{"compound": "rubidium auride(100) slab", "space_group": "Fm3̄m", "method": "r2SCAN", "ionisation energy [eV]": 5.09}
{"compound": "PbCdF6", "space_group": "R-3", "system": "(01-12) surface", "method": "r2SCAN", "ionisation energy [eV]": 10.06}
{"compound": "HfO2", "space_group": "Pbcn", "system": "(111) surface", "method": "r2SCAN", "ionisation energy [eV]": 7.00}
{"compound": "β-manganese dioxide(110) slab", "method": "r2SCAN", "ionisation energy [eV]": 7.38}
{"compound": "Al₃FeN₄(101̄0) slab", "space_group": "P6₃mc", "method": "r2SCAN", "ionisation energy [eV]": 4.97}
{"compound": "BeS₂Zn(112) slab", "space_group": "P4̄m2", "method": "r2SCAN+rVV10", "ionisation energy [eV]": 6.48}
{"compound": "Cu₆KNaS₄(0001) slab", "space_group": "P3̄m1", "method": "r2SCAN+rVV10", "ionisation energy [eV]": 4.29}
{"compound": "CdI", "space_group": "R-3m", "system": "(0001) surface", "method": "r2SCAN+rVV10", "ionisation energy [eV]": 5.99}
{"compound": "Cl₂Cu₂S₂SiZn₂(100) slab", "space_group": "I4̄m2", "method": "r2SCAN", "ionisation energy [eV]": 5.31}
{"compound": "N₄SnTiZn₂(010) slab", "space_group": "Pmn2₁", "method": "r2SCAN", "ionisation energy [eV]": 5.82}
{"compound": "K5InS4", "space_group": "Pbca", "system": "(111) surface", "method": "r2SCAN+rVV10", "ionisation energy [eV]": 2.94}
{"compound": "F₆GaIn₂Li(111) slab", "space_group": "Fm3̄m", "method": "r2SCAN", "ionisation energy [eV]": 5.21}
{"compound": "ZrF₄·3H₂O(101) slab", "space_group": "P1̄", "method": "r2SCAN+rVV10", "ionisation energy [eV]": 8.40}
{"compound": "Be₂Ge₅N₈(001) slab", "space_group": "Pnma", "method": "r2SCAN", "ionisation energy [eV]": 5.85}
{"compound": "strontium gallate(100) slab", "space_group": "Pnma", "method": "r2SCAN", "ionisation energy [eV]": 3.50}
{"compound": "PoSn₅Te₄(110) slab", "space_group": "I4mm", "method": "r2SCAN+rVV10", "ionisation energy [eV]": 4.37}